First-principles data

reaction Ru(dmpd)2* → Ru(dmpd)* + dmpd* on Ru(10-15) precovered with 5.9 CO per nm², 1.69 nm² cell, dmpd: 2,4-dimethylpentadienyl by harmonic transition-state theory on optB88-vdW//rev-vdW-DF2 (remark: the same calculation in rev-vdW-DF2 missed its lab check on clean surfaces' barriers; a lower path may have been missed; any barrier to entering the layer is left out; DFT didn't follow the whole path; may be too fast, as any rise to the separated fragments isn't counted) => log10 of the reactive uptake coefficient at 300 °C, excluding site blocking by the layer 0.0
the reaction NH3* → NH2* + H* on Ir(211) precovered with 1.6 (Cp) per nm², 1.82 nm² cell by harmonic transition-state theory on rev-vdW-DF2 (remark: this method missed its lab check on clean surfaces' barriers; any barrier to entering the layer is left out) => log10 of the reactive uptake coefficient at 300 °C, excluding site blocking by the layer -0.3
MoCl5(ads) → MoCl4(ads) + Cl(ads) on Mo(110) at a CO precoverage of 5.3 nm⁻², 1.12 nm² surface supercell by harmonic transition-state theory on r2SCAN+rVV10//rev-vdW-DF2 (remark: the same calculation in rev-vdW-DF2 missed its lab check on clean surfaces' barriers; any barrier to entering the layer is left out; may be too fast, as any rise to the separated fragments isn't counted) => log10 of the reactive uptake coefficient at 300 °C, excluding site blocking by the layer 0.0